HSE06+D3 gives SeO2 [P212121, #19] (+1.2% shear deformation between [100] and [001]) a calculated E_g of 4.77 eV.